Within r2SCAN meta-GGA, the neutral point defect $\mathrm{v_{Sb}}$ (site 1 of 3) in InGa$_{6}$As$_{4}$Sb$_{3}$ (P1) (28-atom supercell) is found to have a mean outward displacement of first-shell atoms from the defect site of -0.346 Å and a displacement d$_{max}$ of the most displaced host atom of 0.918 Å.
Fe substituting for Mo (site 2 of 2) in MoN (P63/mmc) (1 in 16) was studied in vdW-DF2 (remark: doubtful: it includes the strain energy of another functional's geometry), where its energy of substitution equals 0.79 eV.